compound	symmetry	method	calculated VBM–CBM gap [eV]	experiment
AgAl2Ti	P4mm, no. 99	DFT-HSE06	0.00	-
chalcopyrite zinc tin diphosphide	I-42d, no. 122	DFT-PBEsol	0.80	band gap = 1.45 eV (298 K)